First-principles data

ωB97X-D3(BJ) predicts that gaseous CoCl2(OH2) (name: aquadichlorocobalt) has a shortest Co–Cl bond length (central atom to ligand) of 2.147 angstrom, a largest Co–Cl separation between centre and ligand of 2.157 angstrom, a r(Co-O) of 2.093 angstrom, a Cl–Co–Cl valence angle of 161 degrees, a minimum Cl-Co-O angle of 97 degrees and a max. bond angle Cl-Co-O of 102 degrees.
ωB97X-D3(BJ) gives gaseous CoCl2(AsH3)⁻ (triplet, anion of: (arsine)dichlorocobalt) a shortest Co–Cl bond length (central atom to ligand) of 2.245 angstrom, a largest Co–Cl separation between centre and ligand of 2.266 angstrom, a r(Co-As) of 2.354 angstrom, a minimum As-Co-Cl angle of 99 degrees, a max. bond angle As-Co-Cl of 110 degrees and a Cl–Co–Cl valence angle of 151 degrees.
ωB97X-D3(BJ) predicts that gaseous CoCl2(OH2)⁻ (triplet, in loosely held pieces, anion of: aquadichlorocobalt) has a shortest Co–Cl interatomic distance of 2.176 angstrom and a r(Co-O) of 3.240 angstrom.